Within rev-vdW-DF2, a 4-atom Ta nanocluster on a single-layer 1T-HfS₂ nanosheet (best structure from the search, no reaction with the substrate) (remark: the same calculation in r2SCAN+rVV10 missed its lab check; a much lower form may have been missed; rests on an intact structure that is metastable against reacting with the surface) is found to have a ΔE for detaching one adatom to infinite separation on the surface of 1.49 eV. WOF₄ + CH₃OH → W(CH₃O)(OH)F₄ (addition, gas phase) was studied in PW6B95-D3(BJ)//ωB97X-D3(BJ) (remark: not checked against measurements), where its ΔrH(298 K) equals -56.7 kJ/mol.